{"formula": "La4Sb2AsS", "sg": "P2/m", "xc": "r2SCAN+rVV10", "La-5d N(E_F) per eV per La atom": 0.42, "La-4f N(E_F) per eV per La atom": 0.065, "Sb-5s N(E_F) per eV per Sb atom": 0.001, "Sb-5p N(E_F) per eV per Sb atom": 0.084, "As-4s N(E_F) per eV per As atom": 0.002, "As-4p N(E_F) per eV per As atom": 0.067}
{"formula": "Sr3YAl8", "sg": "R3m, no. 160", "xc": "r2SCAN", "plasma energy [eV]": 4.18, "Fermi-surface rms average of v_F [×10⁵ m/s]": 6.16, "ρλ [×10⁻¹⁶ Ω m²]": 17.8, "minimum plasma energy ħω_p [eV]": 3.63, "maximum plasma energy ħω_p [eV]": 4.43, "resistivity–mean free path product along the best axis [×10⁻¹⁶ Ω m²]": 16.0}
{"formula": "Hf3Fe2", "sg": "P4/mmm, no. 123", "xc": "r2SCAN", "K_0 [GPa]": 135}
{"formula": "ZrRhPtIn", "sg": "I-4m2", "xc": "r2SCAN", "L*": 79, "CIE a*": -2, "CIELAB b*": 4, "C*": 4}
{"formula": "Mo2Ni3Si", "sg": "Amm2", "xc": "r2SCAN", "Mo-4d N(E_F) per eV per Mo atom": 0.81, "Ni-3d N(E_F) per eV per Ni atom": 0.75, "Si-3p N(E_F) per eV per Si atom": 0.14}
{"formula": "Zr3Cu", "sg": "Cmcm, no. 63", "xc": "r2SCAN", "spectral reflectance R(λ) at 450 nm [%]": 59, "spectral reflectance R(λ) at 550 nm [%]": 59, "spectral reflectance R(λ) at 633 nm [%]": 61, "spectral reflectance R(λ) at 650 nm [%]": 61}
{"formula": "Ag3Cr(NH3)6(CN)6·2H2O", "sg": "P-1, no. 2", "xc": "r2SCAN+rVV10", "shear elastic modulus [GPa]": 6.3, "tensile modulus [GPa]": 17.2, "transverse contraction ratio": 0.36, "theoretical density [g/cm^3]": 2.40, "bulk modulus (K) [GPa]": 19.0, "universal anisotropy index A^U": 2.1}
{"formula": "SrYAgS3", "sg": "Pnma, no. 62", "xc": "r2SCAN", "hole effective mass along [010] [m_0]": 0.46, "m_h* (∥ c) [m_0]": 2.9, "hole effective mass along a [m_0]": 3.3}
{"formula": "Na2HTeSO5F3", "sg": "P21/c, no. 14", "xc": "r2SCAN", "second-order elastic constant C46 [GPa]": 3.3}
{"formula": "Sc5NiRh4", "sg": "P4/mmm, no. 123", "xc": "r2SCAN", "ρλ along the worst axis [×10⁻¹⁶ Ω m²]": 19.1}
{"formula": "ZrMnNiSi2", "sg": "I-4m2, no. 119", "xc": "r2SCAN", "magnetization M [μB/atom]": 0.00}
{"formula": "Ca2Pt2ZnIn3", "sg": "Cm, no. 8", "xc": "r2SCAN", "V_zz(Zn) [×10²¹ V/m²]": 3.94, "quadrupole asymmetry parameter for zinc": 0.19, "magnitude of the Zn quadrupole coupling constant [MHz]": 11.6, "highest NQR transition frequency for Zn [MHz]": 3.46}
{"formula": "Nb5Ga2Sn", "sg": "Fmmm", "xc": "r2SCAN", "Nb 4d orbital occupancy per atom": 4.3, "normalized first moment of the occupied Nb 4d projected density of states about E_F [eV]": -1.99, "Ga 4s orbital occupancy per atom": 1.0, "normalized first moment of the occupied Ga 4s projected density of states about E_F [eV]": -7.07, "Ga 4p orbital occupancy per atom": 2.3, "normalized first moment of the occupied Ga 4p projected density of states about E_F [eV]": -2.80}
{"formula": "Ba2Pd3ZnGe4", "sg": "P-4m2, no. 115", "xc": "r2SCAN", "remark": "metallic, and in good metals electrons carry most of the heat", "B/G": 2.49, "compressional wave velocity [km s⁻¹]": 4.01, "shear wave velocity [km s⁻¹]": 2.05, "average sound speed v_avg [km s⁻¹]": 2.30, "Debye temp. [K]": 247, "minimum lattice thermal conductivity κ_min [W/(m·K)]": 0.59}
{"formula": "GaCrRhO6", "sg": "P42nm, no. 102", "xc": "r2SCAN", "shear elastic modulus [GPa]": 99.4, "tensile modulus [GPa]": 261, "transverse contraction ratio": 0.31, "theoretical density [g/cm^3]": 5.96, "bulk modulus (K) [GPa]": 229, "universal anisotropy index A^U": 2.6}
{"formula": "Ca4AsNSe", "sg": "I4mm, no. 107", "xc": "r2SCAN", "B/G": 1.45, "compressional wave velocity [km s⁻¹]": 5.78, "shear wave velocity [km s⁻¹]": 3.47, "average sound speed v_avg [km s⁻¹]": 3.83, "Debye temp. [K]": 400, "minimum lattice thermal conductivity κ_min [W/(m·K)]": 0.87}